1. polar orthorhombic (Pca21) ZrO$_{2}$ with Gd on 3.12% of the cation sites and Nb on 3.12% of the cation sites, stress-free, Zr$_{30}$GdNbO$_{64}$ SQS supercell, one configuration: HSE06 mean strain-clamped static permittivity, electronic plus ionic 25.5, low-frequency dielectric constant along [100], the long axis, at constant strain 21.4, strain-clamped static dielectric constant ε$_{bb}$ 27.7, static dielectric tensor component ε$_{33}$ at fixed strain, with 3 along the polar axis c 27.6
2. gas-phase negative ion formation via e⁻ + SiOBr → SiO⁻ + Br: PBE0-D3(BJ)//ωB97X-D3(BJ) (remark: not checked against measurements) thermochemical onset at 0 K 1.21 eV
3. diamond cubic Si (Fd-3m), Ge on Si's site next to interstitial Cr, charge +1, spin 5/2, about C2v symmetry, nucleus: Si with 4 Si at 2.35 to 2.36 Å, 4.53 Å from the atom with the most spin, mean of 4 alike: PBEsol on HSE06 geometries (remark: the isotropic part lacks core polarization) ²⁹Si Fermi contact term -3.34 MHz, anisotropic HF interaction constant b for ²⁹Si (defined by A∥ = a + 2b) -0.18 MHz
4. gaseous ZnEt(OtBu), name: (tert-butoxo)(ethyl)zinc: B2GP-PLYP-D3(BJ)//ωB97X-D3(BJ) (remark: not checked against measurements; the ion is at best metastable) adiabatic electron affinity (AEA) -0.17 eV, vertical photodetachment energy of the anion 0.74 eV
5. the aqueous conversion of [Cu(C7H6N2)(OH)(H2O)4]⁺ (octahedral, doublet, ligand bound by 1 ring N, protonated at ring N) to [Cu(C7H6N2)(OH)(H2O)2]⁺ (square planar, doublet, ligand bound by 1 ring N, protonated at ring N), balanced by liquid water; ligand, in any protonation state: benzimidazole: r2SCAN-D4/SMD//B3LYP-D4 with no outer waters (remark: not checked against measurements) ΔG° at 25 °C -2.7 kJ/mol
6. the aqueous cleavage of the Si-O bond of Si(CH2Cl)(OH)2-OSiH3 (a cluster model of a low-k film or a silane's monolayer) by F⁻, 3 further explicit waters, etchant at 1 mol/L, associative path: PBE0-D3(BJ)/SMD//B3LYP-D4 (remark: this method missed its lab check) G(reactant complex) − G(separated reactants) at 25 °C 9.3 kJ/mol, relative Gibbs energy of TS1 (Si-F formation, 25 °C, separated reactants taken as zero) 46.4 kJ/mol, Gibbs free energy of the intermediate (adduct) relative to the separated reactants at 25 °C 36.6 kJ/mol, G(TS2) − G(separated reactants) for the Si–O bond-breaking step at 25 °C 63.8 kJ/mol, Gibbs free energy of the product complex relative to the separated reactants at 25 °C 30.2 kJ/mol
7. Au2InGa2 (P63/mmc), r2SCAN structure: PBEsol + Boltzmann transport with a constant mean free path (remark: the same calculation in r2SCAN missed its lab check) low-field Hall coefficient R$_{0}$ for H ∥ a at T = 295 K 0.295 ×10⁻¹⁰ m³/C, R$_{H}$ (ordinary, B → 0, B ∥ c, T = 295 K, negative if electron-like) 0.508 ×10⁻¹⁰ m³/C, ordinary Hall coefficient R$_{0}$ in the weak-field limit at 295 K, averaged over directions (negative for electron-like carriers) 0.366 ×10⁻¹⁰ m³/C
8. β-Si$_{3}$N$_{4}$(0001) with NH$_{2}$ and NH coverages of 6.0 and 6.0 nm⁻², etch step (*N)2(*NH)Si(SH) + HF(g) + H2O(g) → (*N)2(*NH)SiF + H2O(g) + H2S(g) (HF replacing SH, with H2O as the proton's relay), 1.50 nm² surface cell: HSE06-D3(BJ)//r2SCAN+rVV10 with a CCSD(T) cluster correction (remark: r2SCAN+rVV10 missed its lab check on barriers; a barrierless path may exist; a higher saddle may lie on the way; a lower adsorbed state, with the proton already passed, may exist) forward barrier from the adsorbed state 1.80 eV
9. Al (Fm-3m), In on Al's site: PBEsol (remark: this method missed its lab check) relaxation volume 9.4 Å³, dE_f/dε for biaxial strain in the (111) plane, tension positive -54 meV/%, strain coefficient of the formation energy for uniaxial stress along [100], tension positive -14 meV/%
10. amorphous Al2O3, one H2 molecule, at one cell's bottleneck, in a ring of 6 Al and 6 O atoms, centred 1.62 Å from the nearest atom of the undisturbed glass, closest contact H to Al 1.91 Å, at the transition state: r2SCAN+rVV10 (remark: a learned potential made the glass) sum of the net Bader charges of the molecule's atoms -0.06 e, length of the intramolecular bond (r$_{intra}$) 0.737 Å, max. atomic displ. (host atoms) 0.52 Å, ΔE$_{strain}$ of the amorphous host 0.84 eV
11. the reaction CH3CH(CH2)NC(CH3)NCH(CH3)CH3* → CH3CH(CH)NC(CH3)NCH(CH3)CH3* + H* on Co(0001): rev-vdW-DF2 (remark: this method missed its lab check) E$_{a}$ from the adsorbed reactant 0.54 eV
12. gas-phase negative ion formation via e⁻ + CO(OH)$_{2}$ → HOCO$_{2}$⁻ + H, parent molecule: carbonic acid: r2SCAN-D4//ωB97X-D3(BJ) (remark: not checked against measurements) thermochemical onset at 0 K 0.98 eV
13. Si-C hydrolysis step in acidic wet etching of SiCN (modeled by the Si(NH$_{2}$)$_{3}$-CH$_{2}$SiH$_{3}$ cluster) with aqueous H$_{3}$O⁺, plus 3 explicit H2O, etchant conc. 1 M, proceeding associatively: ωB97M-V/C-PCM//B3LYP-D4 (remark: this method missed its lab check) Gibbs free energy of the product complex relative to the separated reactants at 25 °C -165.7 kJ/mol
14. elementary step CHOH* + * → CH* + OH* on Si-terminated Mo$_{3}$Si(110): optB88-vdW//rev-vdW-DF2 (remark: not checked against measurements) ΔE of reaction with adsorbates at infinite separation -0.98 eV
15. atomic Cl adsorbed on bare monoclinic ZrO2(-111), coverage 0.75 per nm²: r2SCAN+rVV10 adsorbate net charge from Bader analysis -0.71 e, shift in the local vacuum level above the surface upon adsorption 0.29 eV, adsorbate spin magnetic moment from Hirshfeld partitioning (absolute value) 0.00 Bohr magnetons
16. one hydrogen atom introduced into the amorphous Ta$_{36}$Si$_{14}$N$_{50}$ structure, average over simulation cells: r2SCAN (remark: not checked against measurements; a cell of the glass isn't fully settled; a learned potential made the glass) zero-point correction to the solution energy at the most stable site (from H2 gas) 0.10 eV, zero-point correction to the activation energy of permeation (from H2 gas) 0.06 eV, zero-point correction to the activation energy of diffusion -0.04 eV
17. gas-phase dissociative electron attachment e⁻ + GeMe2(NH2)2 → GeMe(NH2)2⁻ + CH3: r2SCAN-D4//ωB97X-D3(BJ) (remark: not checked against measurements) thermochemical onset at 0 K 1.77 eV
18. MnP-type NiSi, diffusion of the $\mathrm{Al_{Ni}}$-$\mathrm{V_{Ni}}$ complex, path: the lowest for long-range travel along one line: r2SCAN (remark: a rival form or path lies close; not checked against measurements) migration volume (positive if pressure raises the barrier) 6.8 Å³, dE_m/dε for in-plane biaxial strain, (001) plane (ε > 0 in tension) -156 meV/%, change in migration barrier per unit tensile strain, uniaxial stress along [100] -93 meV/%
19. GaSb, Ta interstitial defect: r2SCAN+rVV10 minimum Ta–Ga interatomic distance in charge state +2 2.75 Å, minimum Ta–Ga interatomic distance in charge state 0 2.58 Å
20. hydrolysis of the Si–N bond in the silicon nitride cluster model Si(NHSiH$_{3}$)$_{3}$-NH$_{2}$ by water in aqueous solution, 3 additional explicit water molecules, pure water, associative mechanism: LC-ωPBE-D3(BJ)/SMD//B3LYP-D4 (remark: this method missed its lab check; the change with temperature is unreliable; ωB97M-V's Si-N barriers are far below those from measured etch rates) log10 of the pseudo-first-order Eyring rate constant per bond in s⁻¹ at 80 °C in pure water -1.3, log10 of the pseudo-first-order Eyring rate constant per bond in s⁻¹ at 160 °C in pure water -0.4
21. Cu2O(100) with 5.6 bridging OH per nm² (a model of copper's native oxide), tricarbonyl(trimethylenemethane)ruthenium adsorbed on a full inhibitor layer of 3-hexyne (bound by hexyne + H* → C6H11*; 2.8 per nm²), less one molecule per cell,, 1.43 nm² cell: r2SCAN+rVV10 closest H···Cu contact, H of the molecule to Cu of the surface 2.59 Å, height of the precursor Ru atom above the topmost heavy atom of the undisturbed layer -0.5 Å, Bader net charge of the adsorbate -0.04 e
22. Al substituting for Co at the Σ5 (310)[001] symmetric tilt grain boundary in fluorite CoSi2, one solute atom per 0.89 nm²: RPBE (remark: not checked against measurements; the host has moments that may be an artifact; the fracture surfaces are metastable) Rice-Wang strengthening energy per solute atom (positive = strengthening, negative = embrittling), solute left at its as-cleaved site -0.62 eV
23. bare ruthenium(0001), tris(dimethylamino)silane adsorbed on a full inhibitor layer of (dimethylamino)trimethylsilane (bound by SiMe3(NMe2) → SiC5H14N* + ½ H2; 1.9 per nm²), 1.57 nm² supercell, gas pressure 10 Pa: transition-state theory on rev-vdW-DF2//r2SCAN+rVV10 (remark: not checked against measurements; with estimated vibrations) log10 of the equilibrium fractional coverage by the intact molecule at 250 °C, ignoring reactions -10.3
24. O vacancy holding one H in amorphous In-Zn oxide (In:Zn = 1:5), site-averaged: HISS (remark: a learned potential made the glass; not checked against measurements) ΔE$_{r}$ per H, empty vacancy (charge 0) + H$_{2}$(g) → filled vacancy (charge +1), Fermi level at the conduction-band minimum, negative = exothermic -0.61 eV, ΔE$_{r}$ per H, empty vacancy (charge +2) + H$_{2}$(g) → filled vacancy (charge +1), Fermi level at the conduction-band minimum, negative = exothermic -0.94 eV
25. gas-phase reaction SiMe3(OtBu) → SiMe3(OH) + Me2C=CH2: r2SCAN-D4//PBE0-D3(BJ) (remark: not checked against measurements) single-step enthalpy barrier at 298 K 215.2 kJ/mol
26. gas-phase reaction Mo(O)Et4 → Mo(O)HEt3 + C2H4: ωB97M-V//PBE0-D3(BJ) (remark: not checked against measurements) ΔH_298K for the reaction 64.5 kJ/mol, ΔG$_{r}$ at 298 K and 1 bar 18 kJ/mol, ΔG$_{r}$ at 500 K and 1 bar -14 kJ/mol, ΔG$_{r}$ at 700 K and 1 bar -45 kJ/mol
27. silylation channel of the gas-phase Al(CH$_{3}$)$_{2}$Cl + Si$_{2}$H$_{6}$ reaction leading to Al(SiH$_{3}$)(CH$_{3}$)Cl + SiH$_{3}$CH$_{3}$: transition-state theory with Eckart tunneling on PW6B95-D3(BJ)//ωB97X-D3(BJ) (remark: not checked against measurements) log10 of the bimolecular rate constant in cm³/(molecule·s) at 100 °C (high-pressure limit) -33.3, log10 of the bimolecular rate constant in cm³/(molecule·s) at 200 °C (high-pressure limit) -29.5, log10 of the bimolecular rate constant in cm³/(molecule·s) at 300 °C (high-pressure limit) -26.9, log10 of the bimolecular rate constant in cm³/(molecule·s) at 400 °C (high-pressure limit) -25.1
28. α-Ti (P6$_{3}$/mmc), $\mathrm{F_{i}}$ migration, path: the lowest for long-range travel: PBEsol (remark: this method missed its lab check) migration volume (positive if pressure raises the barrier) 4.7 Å³, dE_m/dε for in-plane biaxial strain, (001) plane (ε > 0 in tension) -41 meV/%, lower limit over orientations of the slope of hopping barrier versus tensile strain, uniaxial loading along [100] -14 meV/%, maximum strain derivative of the migration barrier over orientations, uniaxial stress along [100] (tensile strain positive) -10 meV/%
29. gaseous SiH3O, name: siloxy radical: ωB97X-D3(BJ) zero-point vibrational energy (ZPVE) 0.714 eV, ω$_{min}$ (harmonic) 511 cm-1, maximum harmonic vibrational wavenumber 2261 cm-1
30. amorphous InGaZnO4 (cooled at 270 K/ps), Zn atom (bonded to 4 O at 1.94 to 2.00 Å), defect-free, quenched sample 4: r2SCAN (remark: such values missed their lab check; a learned potential made the glass) ⁶⁷Zn quadrupole coupling C_Q (eQV_zz/h) -12.2 MHz, quadrupolar asymmetry parameter η$_{Q}$ 0.81
31. antipolar orthorhombic (Pbca) HfO2 with In on 12.5% of the cation sites and Ta on 12.5% of the cation sites, stress-free, one quasi-random Hf24In4Ta4O64 cell: r2SCAN+rVV10 mean net Bader charge of In 2.04 e, mean net Bader charge of Hf 2.73 e, mean net Bader charge of Ta 3.04 e, mean net Bader charge of O -1.34 e
32. cubic AlP, Ti-for-Al substitution, q = +1, defect density 1×10²⁰ cm⁻³, without phonon-carrier scattering: HSE06 (partly with r2SCAN force constants) + T-matrix and Boltzmann transport (remark: the same calculation in r2SCAN missed its lab check on dopants that give free carriers) average defect scattering rate of 1 THz phonons from mass contrast alone 0.021 ns⁻¹, average defect scattering rate of 1.5 THz phonons from mass contrast alone 0.13 ns⁻¹, average defect scattering rate of 2 THz phonons from mass contrast alone 0.53 ns⁻¹, average defect scattering rate of 3 THz phonons from mass contrast alone 7.3 ns⁻¹, average defect scattering rate of 4 THz phonons from mass contrast alone 28 ns⁻¹, average defect scattering rate of 6 THz phonons from mass contrast alone 18 ns⁻¹